According to LAK on r²SCAN geometries, an O atom (bonded to 1 In and 2 Ga; 2.32 Å from the defect) at an O vacancy holding one H (charge +1; as H on metal; the missing O was bonded to 3 Ga; nearest metals Ga at 1.7 Å, Ga at 2.1 Å, Ga at 2.2 Å, Ga at 3.4 Å and Ga at 3.6 Å) in amorphous In-Ga oxide (In:Ga = 1:5) (remark: such values missed their lab check; a learned potential made the glass; the structure isn't a minimum in HSE06) has a ¹⁷O quadrupole coupling constant (C_Q) of 5.48 MHz. At the r²SCAN with semicore states level, an O atom (bonded to 2 Ga and 1 Zn at 1.86 to 2.01 Å) in amorphous Ga-Zn oxide (Ga:Zn = 5:1) (defect-free, quenched sample 5) (remark: such values missed their lab check; a learned potential made the glass) shows a ¹⁷O quadrupole coupling constant (C_Q) of 5.51 MHz. According to LAK on r²SCAN geometries, an O atom (bonded to 2 In and 1 Ga; 2.63 Å from the defect) at an O vacancy (charge +2; the missing O was bonded to 2 Ga; nearest metals Ga at 1.6 Å, Ga at 2.7 Å, Zn at 2.8 Å, Ga at 3.1 Å and In at 3.5 Å) in amorphous In-Ga-Zn oxide (In:Ga:Zn = 1:3:2) (remark: such values missed their lab check; a learned potential made the glass; includes a lasting rearrangement of the glass) has a ¹⁷O quadrupole coupling constant (C_Q) of 4.90 MHz. According to HSE06 on r²SCAN geometries, an O atom (bonded to 3 In; to 3 In and 1 Ga without the defect; 3.75 Å from the defect) at interstitial H (charge +1; as a hydroxyl; nearest metals Zn at 2.5 Å, In at 2.6 Å, In at 2.7 Å, Zn at 2.9 Å and In at 3.1 Å) in amorphous In-Ga-Zn oxide (In:Ga:Zn = 2:1:2) (remark: such values missed their lab check; a learned potential made the glass) has a ¹⁷O quadrupole coupling constant (C_Q) of 3.52 MHz.